Computed values

- subsurface interstitial Cl under the Al-terminated RuAl(100) surface, 1.4 Cl atoms/nm², most stable site 2.15 to 4.3 Å deep: rev-vdW-DF2 max. host atom displacement 0.75 Å, lattice distortion energy of the host 3.78 eV
- subsurface O interstitial at the Si-terminated Mo3Si(110) surface, energetically most favourable site up to 2.15 Å into the slab, at 1.5 O atoms per square nanometre: rev-vdW-DF2 max. host atom displacement 0.46 Å, lattice distortion energy of the host 1.97 eV
- fluorine atom adsorbed on the (110) surface of tungsten, weakest-bound of 3 F_ads per cell (5.3 nm⁻²), lowest-energy site, the rest coadsorbed: rev-vdW-DF2 maximum displacement d_max of any host atom in response to all F in the supercell 0.11 Å, energy cost of the host-lattice distortion caused by all F atoms in the cell together 0.40 eV
- the transition state for diffusion of O into the Si-terminated C54-TiSi2(111) surface, axes a < b < c, 1.5 O atoms/nm², between its most stable site up to 2.15 Å deep and that 2.15 to 4.3 Å deep: rev-vdW-DF2 (remark: the clean surface is partly reconstructed) max. host atom displacement 0.52 Å, lattice distortion energy of the host 1.27 eV
- the transition state for diffusion of N into the Mo(110) surface, the most weakly bound atom of an adsorbed layer of 5.3 N atoms/nm² (3 per cell), with the others left on the surface, between its most stable site on the surface and that up to 2.15 Å deep: rev-vdW-DF2 maximum displacement d_max of any host atom in response to all N in the supercell 0.72 Å, energy cost of the host-lattice distortion caused by all N atoms in the cell together 2.39 eV
- subsurface F interstitial at the Si-terminated CoSi2(111) surface, fluorine overlayer of 4.0 atoms/nm² (2 per cell), most loosely bound atom at its most stable interstitial site within a depth of 2.58 Å, others left adsorbed: rev-vdW-DF2 (remark: metastable, as a structure with a displaced host atom lies lower) maximum displacement d_max of any host atom in response to all F in the supercell 1.20 Å, energy cost of the host-lattice distortion caused by all F atoms in the cell together 2.38 eV
- carbon atom adsorbed on the (110) surface of tantalum, C at 1.6 at./nm², strongest binding site: rev-vdW-DF2 max. host atom displacement 0.39 Å, lattice distortion energy of the host 0.69 eV
- subsurface interstitial N under the Rh(111) surface, 1.8 N atoms/nm², most stable site up to 2.15 Å deep: rev-vdW-DF2 max. host atom displacement 0.35 Å, lattice distortion energy of the host 1.31 eV
- subsurface O_i in WSi2(112) (tetragonal, Si termination), oxygen overlayer of 9.7 atoms/nm² (8 per cell), most loosely bound atom at its most stable interstitial site within a depth of 2.15 Å, others left adsorbed: rev-vdW-DF2 (remark: the layer reconstructs the surface, and other reconstructions may be lower; metastable, as a structure with another adatom moved lies lower) maximum displacement d_max of any host atom in response to all O in the supercell 1.44 Å, energy cost of the host-lattice distortion caused by all O atoms in the cell together 5.04 eV
- adatom of hydrogen on the IrSi(011) surface terminated by silicon atoms, axes b < a < c, 1.3 H atoms/nm², most stable site: rev-vdW-DF2 max. host atom displacement 0.18 Å, lattice distortion energy of the host 0.16 eV
- H* on Ni/Si-terminated NiSi(111), axes b < a < c, the most weakly bound atom of an adsorbed layer of 10.4 H atoms/nm² (8 per cell), with the others left on the surface, most stable site: rev-vdW-DF2 (remark: metastable, as a structure with two adatoms bonded lies lower) maximum displacement d_max of any host atom in response to all H in the supercell 0.43 Å, energy cost of the host-lattice distortion caused by all H atoms in the cell together 0.79 eV
- the transition state for diffusion of N into the Al-terminated θ-CuAl2(001) surface, the most weakly bound atom of an adsorbed layer of 9.6 N atoms/nm² (7 per cell), with the others left on the surface, between its most stable site on the surface and that up to 2.15 Å deep: rev-vdW-DF2 (remark: the layer reconstructs the surface, and other reconstructions may be lower; a whole plane shifted sideways, so it may depend on the slab's size) maximum displacement d_max of any host atom in response to all N in the supercell 1.78 Å, energy cost of the host-lattice distortion caused by all N atoms in the cell together 3.42 eV
- transition state for inward diffusion of C at CoAl(110) with mixed Al/Co termination, C coverage 1.5 atoms/nm², between the most stable surface site and the most stable subsurface site up to 2.15 Å deep: rev-vdW-DF2 max. host atom displacement 0.67 Å, lattice distortion energy of the host 1.27 eV
- transition state for diffusion of H into the Al-terminated γ-TiAl(110) surface, indices of the four-atom cell, 1.5 H atoms/nm², between its most stable site up to 2.15 Å deep and that 2.15 to 4.3 Å deep: rev-vdW-DF2 max. host atom displacement 0.15 Å, lattice distortion energy of the host 0.14 eV
- subsurface interstitial H under the Ir(100) surface, 1.7 H atoms/nm², most stable site 2.15 to 4.3 Å deep: rev-vdW-DF2 (remark: the real surface reconstructs, unlike this one) max. host atom displacement 0.09 Å, lattice distortion energy of the host 0.14 eV
- saddle-point configuration for an inward O hop at the Nb(110) surface, O coverage 1.6 atoms/nm², between the most stable surface site and the most stable subsurface site up to 2.15 Å deep: rev-vdW-DF2 max. host atom displacement 0.58 Å, lattice distortion energy of the host 0.79 eV